DFT results

| Crystal | Symmetry | Method | Remark | Energy of mixing ΔE_mix (reference states: Sc2InN3 and Sc2AlN3, both in space group I4/mmm) [meV atom⁻¹] |
|---|---|---|---|---|
| Sc4AlInN6 | Cmmm | vdW-DF-cx | doubtful: the cell and its end members may not have kept one structure | 20.52 |